First-principles data

In experiments on AlTaO4 (Pbcn), the density is 7.47 g/cm³ (alumotantite).
Task: estimate the HSE06 result for alumotantite (AlTaO4).
Answer: calculated minimum direct energy gap 5.07 eV, calculated Eg (with SOC) 5.01 eV, density ρ 7.55 g/cc and E_compound − E_competing phases 13 meV atom⁻¹

Q: What does r²SCAN give for Ca2PtN2(010) surface (No. 71)?
A: The work function Φ is 3.6 eV.

Task: estimate the r2SCAN+U result for Cs2KCuF6 (Fm-3m).
Answer: calculated minimum direct energy gap 2.71 eV

Q: What does r2SCAN with independent particles and HSE06's gap, at 589 nm give for MgAl2GeN4 (No. 31) (gap: HSE06, wavelength: 589, thickness: 500)?
A: The refractive index at 589 nm (for photon energies below the direct gap) is 2.08 and the double refraction at 589 nm (if that is longer than the direct-gap wavelength) is 0.033.

Task: estimate the r²SCAN result for Ti6Ga2C (No. 164).
Answer: elastic shear modulus 75 GPa and tensile modulus 188 GPa

Task: estimate the HSE06 result for elpasolite Cs2NaScF6 (Fm-3m).
Answer: Δn at 193 nm (HSE06 bands) 0.000 and HSE06 refractive index at 193 nm 1.61

Q: What does r2SCAN+rVV10 give for hexagonal antiperovskite Ba3SbN?
A: The magnetic moment is 0.0 Bohr magnetons per atom.

Task: estimate the HSE06 result for Ba3ZnO4 (No. 167).
Answer: magnetic moment 0.0 Bohr magnetons per atom

Q: What does r²SCAN give for TiW(110) surface (No. 65)?
A: The work function Φ is 4.3 eV.

As measured, YFe4P12 (Im-3) has a bulk modulus of 144 GPa (filled skutterudite).
Q: What does r²SCAN give for YFe4P12 (No. 204)?
A: The K0 is 166 GPa.

Q: What does r²SCAN give for Ni2GaAl2(10-10) surface (No. 164) (ISPIN = 1)?
A: The surface formation energy is 1.8 J m-2.

Q: What does PBEsol+U, on the structure from r2SCAN+rVV10, of the electrons alone, at long wavelengths give for Cd3MnTe4 (No. 25)?
A: The optical birefringence is 0.012 and the n is 2.867.